NbLa2KO6 (space group C2/m), (001) biaxial strain, ε = +2%
functional: PET-MAD-S 1.6 (machine-learned potential)
remark: without LO-TO splitting
highest zone-center phonon frequency: 760 cm⁻¹